Within LAK on r2SCAN geometries, an O atom (bonded to 1 In, 1 Ga and 1 Zn; 3.96 Å from the defect) at interstitial H (charge +1; as a hydroxyl; nearest metals Zn at 2.5 Å, In at 2.6 Å, Zn at 2.6 Å, In at 2.8 Å and In at 3.0 Å) in underdense amorphous InGaZnO4 of density 4.75 g/cm³ (remark: such values missed their lab check; a learned potential made the glass) is found to have a NQCC C_Q for ¹⁷O of 3.47 MHz.